Compound  Space group  Functional  ρλ figure of merit along the worst transport axis [×10⁻¹⁶ Ω m²]
BiTiS₂  P2/c  r2SCAN  18.1